Calculated properties

r²SCAN gives a Zn atom (bonded to 4 O; 2.53 Å from the defect) at an O vacancy holding two H (charge +2; as one H on metal and a hydroxyl; the missing O was bonded to 2 In and 1 Ga; nearest metals Ga at 1.8 Å, In at 2.1 Å, In at 3.0 Å, Ga at 3.7 Å and Ga at 3.7 Å) in InGaZnO4 in the amorphous phase (remark: such values missed their lab check; a learned potential made the glass) a C_Q(⁶⁷Zn) of -30.6 MHz and a quadrupole asymmetry parameter η of 0.55.